{"formula": "ThOI", "sg": "R-3m", "xc": "hybrid DFT (HSE06)", "theoretical E_gap [eV]": 0.98}